First-principles data

Crystal; Case; Method; Remark; Shortest bond length Hf-O [Å]; Longest bond length Hf-O [Å]; Bond length Hf-N [Å]; Bond length Hf-N (to the adsorbate) [Å]
aminated m-HfO2(001) with 3.8 bridging NH2/nm² and 3.8 bridging OH/nm²; "surface Hf atom (bonded to 5 O and N, and to N of the adsorbate; 1.2 Å below the adsorbate-free surface's top heavy atom) beside intact adsorbed NH3, θ = 0.95 nm⁻²"; r²SCAN+rVV10; the surface is metastable, as it has a lower form; 2.00; 2.24; 2.22; 2.42